Within r²SCAN, CuBaN (C2/c, No. 15) (r2SCAN structure, axes b < c < a) (remark: its Fermi surface is small, so slight doping could change this greatly; it has a gap, or nearly one, in some functional, so may be no metal) is found to have an average Fermi velocity of 2.24 ×10⁵ m/s. AgSbTe$_{2}$ (R$\bar{3}$m, No. 166) (r2SCAN structure) was studied in LAK (remark: without dispersion, so weakly bound layers or chains may lie too far apart; the lattice has imaginary phonons at 295 K in one or more functionals), where its average Fermi velocity equals 5.49 ×10⁵ m/s. MgCu2-type SrAl2 (Fd-3m) (r2SCAN structure) was studied in HSE06, where its average Fermi velocity equals 8.60 ×10⁵ m/s. V2GaC (P63/mmc) (r2SCAN structure) was studied in PBEsol, where its average Fermi velocity equals 3.70 ×10⁵ m/s. Cs4Au7Sn2 (R-3m) (r2SCAN structure) was studied in LAK, where its average Fermi velocity equals 5.44 ×10⁵ m/s. SnNiLu (Pnma, No. 62) (r2SCAN structure, axes b < a < c) was studied in LAK, where its average Fermi velocity equals 5.35 ×10⁵ m/s. Zr$_{2}$Sb (I4/mmm, No. 139) (r2SCAN structure) was studied in r²SCAN, where its average Fermi velocity equals 4.69 ×10⁵ m/s. Within HSE06, Au3Zn (Cmce) (r2SCAN structure, axes c < b < a) is found to have an average Fermi velocity of 10.9 ×10⁵ m/s.